Simulation summary

We ran PBEsol on LiCaMg2 (P4/mmm) and found that its average Fermi velocity is 5.412 10⁵ m/s, its VRH shear modulus G is 18.72 GPa, its VRH Young's modulus is 45.48 GPa, its elastic tensor component C11 is 40.81 GPa, its elastic tensor component C12 is 15.49 GPa and its elastic tensor component C13 is 21.42 GPa.

We ran PBEsol on L10 NiCu (P4/mmm) and found that its average Fermi velocity is 3.037 10⁵ m/s.

When L12 Fe3Ni (Pm-3m) is calculated with PBEsol (remark: doubtful), the average Fermi velocity is 2.471 10⁵ m/s.

When dhcp La (P63/mmc) is calculated with WC (remark: doubtful), the average Fermi velocity is 2.297 10⁵ m/s.

When ZrN (zirconium nitride) (P6_3/mmc) is calculated with PW91 (remark: doubtful), the average Fermi velocity is 4.788 10⁵ m/s.

We ran PBEsol on ordered Hf0.5Zr0.5N (P-6m2) (remark: doubtful) and found that its average Fermi velocity is 5.716 10⁵ m/s.

We ran optB88-vdW on TaNbC (P3m1) (remark: doubtful) and found that its average Fermi velocity is 3.161 10⁵ m/s.

When BaPtSb (P-6m2) is calculated with PBEsol (remark: doubtful), the average Fermi velocity is 4.398 10⁵ m/s.

We ran PBEsol on Ni2ZnCu (Fm-3m) and found that its average Fermi velocity is 6.048 10⁵ m/s.

When AuBi2 (Fm-3m) is calculated with PW91, the average Fermi velocity is 12.83 10⁵ m/s.

We ran PBE on LiBi (P4/mmm) and found that its average Fermi velocity is 13.79 10⁵ m/s.

We ran WC on hcp Co (P63/mmc) (remark: doubtful) and found that its average Fermi velocity is 3.467 10⁵ m/s.

We ran LDA on EuTe (europium telluride) (Fm-3m) and found that its average Fermi velocity is 1.669 10⁵ m/s and its maximum local spin moment is 6.768 μ_B. When EuTe (Fm-3m) is measured, the ordered moment is 6.94 μB (NaCl type, for Eu, extrapolated to 0 K).

We ran PBEsol on PdAu (R-3m) and found that its average Fermi velocity is 4.903 10⁵ m/s.

We ran r2SCAN on hexagonal close-packed yttrium (remark: doubtful) and found that its average Fermi velocity is 2.879 10⁵ m/s.

When B2 PdCu is calculated with PBE, the average Fermi velocity is 3.742 10⁵ m/s.